DFT results

crystal	symmetry	functional	net magnetization [μ_B/atom]
ZnSb2F8	C2/m, no. 12	rev-vdW-DF2	0.00